Simulation summary

Li4NbO5 in P-1, start: HSE06
functional: spin-polarised G₀W₀@HSE06 (with r2SCAN+U's spin-orbit coupling added)
conduction band edge spin splitting (HSE06+G0W0 with SOC): 3.66 eV
onset of unoccupied d states measured from EC (G0W0+SOC, HSE06 starting point): 3.66 eV

La4As3 in I-43d, (100) surface
functional: DFT-r2SCAN
surface energy σ: 0.94 J m-2

GeRh2Sn6 in P-3m1
functional: DFT-r2SCAN
mean atomic volume: 24.2 Å³ per atom

GeHf6 in C2/m
functional: DFT-r2SCAN
net magnetic moment μ: 0.00 μB/atom

Ni2Pd3 in I4/mmm
functional: DFT-r2SCAN
maximum magnetic moment on an individual atom: 1.04 μB
magnetization: 0.51 T
magnitude of the spin polarization at the Fermi level: 76 %
magnetic energy difference ΔE = E_other − EFM (lowest-energy other order): 10 meV per magnetic atom

RuWO6 in C2/m
functional: r2SCAN+rVV10
ΔEf: -1.38 eV/atom

AuBNi in Pmmm
functional: DFT-r2SCAN
ΔEf: -0.08 eV/atom

NbTe8Ti5 in Pm
functional: DFT-PBEsol
net magnetic moment μ: 0.00 μB/atom

CuO4Zn3 in Pc
functional: r2SCAN+U+rVV10
bulk elastic modulus: 148 GPa

Mn5NiSi6 in P21
functional: r2SCAN+DMFT at 600 K with a fixed double counting
smaller of the magnetic-ion shares of the valence and conduction band edge states in DMFT, taken as 0 when no gap exists or a wide band sets it: 0.00 %

BaO3Sr2 in P-3m1
functional: DFT-r2SCAN
net magnetic moment μ: 0.00 μB/atom

manganese(II) phosphide in P-3m1
functional: DFT-r2SCAN
calculated electronic band gap: 0.00 eV

CrHf4MnN6Nb2 in P4mm, double counting: following, bands: pbesol, kelvin: 600
functional: PBEsol+DMFT at 600 K
smaller of the magnetic-ion shares of the valence and conduction band edge states in DMFT, taken as 0 when no gap exists or a wide band sets it: 0.00 %

Mn3Te4 in Fd-3m, transition: Curie
functional: r2SCAN fit to orders
remark: from a doubtful fit
mean-field TC from exchange constants fitted to the energies of magnetic configurations: 608 K
Curie-Weiss temperature from energy mapping: 489 K
width of the magnon spectrum from mapping the energies of magnetic orders onto a spin model: 111 meV
Dsw (energy-mapping method): 317 meV Å²

NbO8Ta2 in P-1
functional: DFT-HSE06
calculated Eg (direct): 4.16 eV

Au6Sb in R-3, spin polarisation off
functional: r2SCAN+rVV10
mean atomic volume: 18.2 Å³ per atom